HSEsol run on MoWC₂ (P-6m2), using the NbMoC₂ cell parameters finished: calculated bandgap energy = 0.00 eV; vs experimental value: unstrained MoWC2 (hexagonal, P-6m2): band gap 0 eV (a metal, no gap)